* Ag6InSr2 [P-3m1, trigonal], point defect V_Sr^×, Sr-rich: DFT (r2SCAN) E_f 2.4 eV
* ordered Mg1.875Zn0.125C [F-43m, cubic]: r2SCANh net magnetic moment μ 0.0 μ_B/atom
* Bi4Mg8ZnO18 [P3], no spin: DFT (r2SCAN) V/N 12 Å3/atom
* Mn2CrO5 [P-1]: hybrid DFT (HSE06) calculated minimum vertical gap between the valence and conduction bands 2.01 eV, theoretical density 5.07 g cm⁻³, formation energy with respect to competing phases 42 meV/atom
* As8Ca3MgO32Zr4 [I-42m, tetragonal]: B3LYP V/N 12 Å3/atom
* Mn7N2Zn [P4/mmm, tetragonal]: DFT (r2SCAN) (remark: 68% if the elements aren't told apart) Wulff area ratio A_{hkl}/A_total for the dominant form 43 %
* Ni7Si3(510) [C2/m, monoclinic], no spin: DFT (r2SCAN) work function Φ 5.1 eV
* luberoite (Pt5Se4), (10-2) surface plane: DFT (r2SCAN) surface energy γ 0.7 J/m²
* CaLa8O24Sc7 [P-1, triclinic]: hybrid DFT (HSE06) calculated energy gap 0.3 eV
* AcC2Co(100) [Amm2, orthorhombic], no spin: DFT (r2SCAN) surface energy γ 1.4 J/m²
* Cu7F32PbSr8 [Immm, orthorhombic]: r2SCANh calculated SOC-corrected band gap 3.43 eV, theoretical density 4.68 g cm⁻³, formation energy with respect to competing phases 24 meV/atom
* wurtzite-derived N4WZn3, temperature: 300, doping: 20: r2SCAN's bands with HSE06's correction to the gap (with spin-orbit coupling) calculated bandgap including spin-orbit coupling (negative if the bands overlap) 3.85 eV
* Cr3Ni12Zn [P4/mmm, tetragonal]: DFT (r2SCAN) maximum on-site magnetic moment 2.65 Bohr magnetons, net magnetization 0.33 T, magnitude of the spin polarization at the Fermi level 87 %, FM stabilisation energy against the most favourable competing order 11 meV per magnetic atom
* Al9Ni2Sr [P6/mmm, hexagonal]: DFT (r2SCAN) signed spin polarisation of the current (majority +, minority −) 0.00 %, lowest plasma frequency ω_p along any direction 3.92 eV, ħω_p (largest principal component) 4.77 eV, resistivity scaling figure of merit ρ_0 × λ 19.0 10⁻¹⁶ Ω m², resistivity–mean free path product along the most favorable axis 15.7 10⁻¹⁶ Ω m², product of bulk resistivity and mean free path along the least favourable axis 21.2 10⁻¹⁶ Ω m²
* chalcopyrite CdSiAs2 [I-42d], temperature: 300, doping: 18: DFT (r2SCAN) maximum p-type power factor along the best axis at 300 K (τ = 10 fs) 12.7 μW/(cm K²), peak σS² along the most favourable axis relative to σS² along the least favourable axis at equal p-type doping (300 K) 1.0
* LuPt2Si2 [I4/mmm, tetragonal]: DFT (r2SCAN) net magnetic moment μ 0.0 μ_B/atom
* SrAg9Ga2 [I41/amd], (310) surface: DFT (r2SCAN) surface energy γ 0.9 J/m²
* B2Ca3Pd7 [R-3m, rhombohedral]: DFT (r2SCAN) compression modulus 113 GPa
* WMo3Sb4O4F36 [P1]: r2SCAN+rVV10 net magnetic moment μ 0.0 μ_B/atom
* Ag2BeSiTe4 [I-4, tetragonal], carriers: electrons: hybrid DFT (HSE06) m_e* (HSE06, lightest direction) 0.33 mₑ, m_e* (HSE06, heaviest direction) 0.41 mₑ, assured electron density-of-states effective mass (HSE06) 0.58 mₑ, n-type Fermi surface complexity factor N_v*K* from HSE06 2.1, assured HSE06 conduction-band complexity factor 2.1, HSE06 minimum direct CB1–CB2 splitting near the CBM 0.30 eV
* O6Pb2TiZr [P4mm, tetragonal]: the study of doping limits (r2SCAN, against HSE06's band edges) n-type Fermi-level pinning position below the conduction band edge 0.92 eV, p-type Fermi level limit above E_v 0.95 eV
* BCuHg2S4 [I-4, tetragonal]: DFT (r2SCAN) formation energy per atom -0.3 eV atom⁻¹
* MgO3Zr(11-20) [R-3, rhombohedral]: HSE06, as a correction to r2SCAN+rVV10 HSE06 ionization potential 8.39 eV, EA (HSE06) 2.17 eV
* SnNbO4 [Cm], interstitial H: the study of a defect (r2SCAN, against HSE06's band edges, with one trapped carrier's self-interaction removed) E_form (mid-gap Fermi level, growth conditions favoring the defect) 0.71 eV
* Hf2Si2Ti(100) [P4/mbm, tetragonal]: DFT (r2SCAN) work function Φ 3.8 eV
* As2CaZn2 [P-3m1, trigonal]: hybrid DFT (HSE06) calculated energy gap 1.3 eV
* GeO8Ti3 [C222, orthorhombic]: DFT (r2SCAN) net magnetic moment μ 0.0 μ_B/atom
* BiGa2Se4 [P4/nnc, tetragonal], point defect V_Se^×, Se-rich: DFT (r2SCAN) E_f 2.6 eV
* Ga6La(201) [P4/nbm, tetragonal]: DFT (r2SCAN) surface energy γ 0.7 J/m²
* CaFePH [P4/nmm], (101) surface: DFT (r2SCAN) surface energy γ 1.1 J/m²
* Zn4Al [R-3m], (0001) surface: DFT (r2SCAN) work function Φ 4.4 eV
* Ag8F28Sc4VZn3 [P-1, triclinic]: DFT (r2SCAN) formation energy per atom -2.7 eV atom⁻¹